Simulation summary

Task: estimate the r²SCAN+rVV10 and r²SCAN result for Sr2P7I [P2_13].
Answer: m* (hole polaron) 4.5 m_e

Task: estimate the r2SCAN result for Sr2Si5N8 [Pmn21].
Answer: m* (hole polaron) 3.9 m_e

Q: What does r2SCAN give for thallium indium disulfide (TlInS2) [R-3m]?
A: The m* (hole polaron) is 0.61 m_e.

Task: estimate the r²SCAN+rVV10 and r²SCAN result for Sr6P3N [R-3].
Answer: m* (hole polaron) 8.2 m_e

Task: estimate the r²SCAN+rVV10 and r²SCAN result for β-cadmium indium selenide [I-4].
Answer: m* (hole polaron) 0.80 m_e

Task: estimate the r2SCAN result for Ti3Pt4Sb4 [I-42m].
Answer: m* (hole polaron) 0.72 m_e

Q: What does r2SCAN give for CuAu-ordered Ga0.5Al0.5N [P-4m2]?
A: The m* (hole polaron) is 1.6 m_e.

Task: estimate the r2SCAN result for LiAuS [Fddd].
Answer: m* (hole polaron) 0.87 m_e

Q: What does r2SCAN give for SrCaGe [Pnma]?
A: The m* (hole polaron) is 0.67 m_e.

Task: estimate the r2SCAN result for ZnGa2Se2S2 [C2].
Answer: m* (hole polaron) 0.73 m_e

Q: What does r²SCAN+rVV10 and r²SCAN give for ordered Sb2Se2.625S0.375 [P-1]?
A: The m* (hole polaron) is 1.7 m_e.

Q: What does r2SCAN give for LiSrP [P6_3/mmc]?
A: The m* (hole polaron) is 0.67 m_e.

Q: What does r²SCAN+rVV10 and r²SCAN give for BaSrCa2S4 [Imma]?
A: The m* (hole polaron) is 1.4 m_e.

Q: What does r²SCAN+rVV10 and r²SCAN give for AgMg2GaTe4 [I-42m]?
A: The m* (hole polaron) is 0.69 m_e.

Q: What does r2SCAN give for TiAuIn [F-43m]?
A: The m* (hole polaron) is 1.7 m_e.

Task: estimate the r2SCAN result for Zr2Ni2AlBi [I-42d].
Answer: m* (hole polaron) 2.1 m_e